First-principles data

- V3Mo3Si2 in R32, no. 155, under +1.8% shear between [1-100] and [0001]: r2SCAN mean nearest-neighbor separation 2.443 Å, minimum first-shell distance around Si 2.614 Å, maximum first-shell bond length around silicon 2.731 Å
- CaAg2GeO4 in I222, no. 23, lattice fixed to that of SrAg2GeO4: r2SCAN mean nearest-neighbor separation 1.991 Å, mean Ca-site bond distance (CN = 4) 2.547 Å
- α-Hf: r2SCAN (remark: doubtful) mean nearest-neighbor separation 3.119 Å, mean Hf-site bond distance (CN = 12) 3.157 Å
- Ru2Ga2Ge in P-3m1, no. 164, lattice fixed to that of Co2Ga2Ge: r2SCAN mean nearest-neighbor separation 2.378 Å, mean Ru-site bond distance (CN = 11) 2.523 Å
- MoTiGaC in P-3m1, no. 164, lattice fixed to that of MoCrGaC: r2SCAN mean nearest-neighbor separation 2.210 Å, mean Ti-site bond distance (CN = 3) 2.047 Å
- AuHg4 in I4/mmm, no. 139, lattice fixed to that of AuAg4: PBEsol mean nearest-neighbor separation 2.834 Å, mean Hg-site bond distance (CN = 12) 2.879 Å
- Ca2Sc3Se6 in C2/m, no. 12, lattice fixed to that of Ca2Sc3S6: r2SCAN mean nearest-neighbor separation 2.659 Å, mean Se-site bond distance (CN = 5) 2.703 Å
- TaNbAsO7F in Amm2, no. 38, lattice fixed to that of TaNbSbO7F: r2SCAN mean nearest-neighbor separation 1.938 Å, mean As-site bond distance (CN = 6) 1.927 Å
- ScVIr6 in P4/mmm, no. 123, under +1.5% shear between [100] and [001]: r2SCAN mean nearest-neighbor separation 2.674 Å, minimum first-shell distance around Sc 2.747 Å, maximum first-shell bond length around scandium 2.804 Å
- BaCaTi2O6 in Pmm2, no. 25, +2.4% (100) biaxial strain, out-of-plane dimension fixed: HSE06 mean nearest-neighbor separation 1.999 Å, minimum first-shell distance around Ca 2.354 Å, maximum first-shell bond length around calcium 3.037 Å
- NbCo2 in P63/mmc, no. 194, under uniaxial strain of -1.5% in the [0001] direction, other dimensions fixed: PBEsol mean nearest-neighbor separation 2.460 Å, minimum first-shell distance around Co 2.327 Å, maximum first-shell bond length around cobalt 2.385 Å
- Mg2Ta3O8 in C2/m, no. 12, lattice fixed to that of Mg2V3O8: r2SCAN mean nearest-neighbor separation 1.963 Å, mean Ta-site bond distance (CN = 6) 2.014 Å
- rhombohedral KNbO3 in R3m, no. 160, +2% (10-10) biaxial strain, out-of-plane dimension fixed: PBEsol mean nearest-neighbor separation 2.063 Å, minimum first-shell distance around O 1.885 Å, maximum first-shell bond length around oxygen 2.198 Å
- Sb7GaP2As6 in Pmm2, on the lattice of In7GaP2As6: r2SCAN mean nearest-neighbor separation 2.633 Å, mean Sb-site bond distance (CN = 4) 2.779 Å
- C14H4S12 in P-1, no. 2, under uniaxial strain of +3% in the [010] direction, other dimensions fixed: HSE06+D3 mean nearest-neighbor separation 1.432 Å, minimum first-shell distance around C 1.084 Å, maximum first-shell bond length around carbon 1.349 Å
- HfV3O6 in R-3, no. 148, -2.4% (0001) biaxial strain, out-of-plane dimension fixed: HSE06 mean nearest-neighbor separation 1.876 Å, minimum first-shell distance around V 1.838 Å, maximum first-shell bond length around vanadium 2.175 Å